Computed values

formula & symmetry & system & theory & Voronoi atomic spin population ρ [electrons] \\
\hline
monoclinic HfO2 & P21/c & Sc on Hf's site next to Si on Hf's site, charge -2, spin 1/2, about C1 symmetry, nucleus: Si with 3 O at 1.66 to 1.68 Å, part of the defect and with the most spin & DD-PBE0 on HSE06 geometries & 0.610 \\